Crystal & Symmetry & Theory & Mean density of states in a window of roughly ±0.4 eV centred on EF [states/eV per atom] \\
\hline
GaIn9Sn2 & No. 123 & r2SCAN-L & 0.496 \\